DFT results

r2SCAN+SOC gives a (112̄0)-oriented tungsten diboride surface (R3̄m) (film thickness 9.0 Å) a work function of 4.97 eV.